Computed values

When Mg3WAs3 (space group Cmcm, #63) is calculated with OFR2, the calculated band gap is 0.0 eV.